With PBE, we obtain for HfZr3S8 in P-42m (remark: doubtful: the cell is unstable against strain in DFT) an elastic constant C11 of 132.9 GPa, an elastic constant C12 of 84.71 GPa, an elastic constant C13 of 78.11 GPa, an elastic constant C33 of 132.4 GPa and an elastic constant C44 of -275.3 GPa.
Calculations on Sn2SbI in P3m1 with PET-OMat-S (machine-learned potential) yield an elastic constant C11 of 28.92 GPa, an elastic constant C12 of 8.15 GPa, an elastic constant C13 of 6.03 GPa, an elastic constant C33 of 15.18 GPa and an elastic constant C44 of -0.52 GPa.
With PET-OMat-S (machine-learned potential), we obtain for WAsO₄ in I4₁/a, no. 88 an elastic constant C11 of 296.6 GPa, an elastic constant C12 of 104.8 GPa, an elastic constant C13 of 100.3 GPa, an elastic constant C33 of 376.3 GPa and an elastic constant C44 of 5.18 GPa.
With PET-MAD-S 1.6 (machine-learned potential), we obtain for BaZrTe₃ (barium zirconium telluride) in P6₃/mmc, no. 194 an elastic constant C11 of 52.35 GPa, an elastic constant C12 of 34.46 GPa, an elastic constant C13 of 17.38 GPa, an elastic constant C33 of 64.30 GPa and an elastic constant C44 of -15.72 GPa.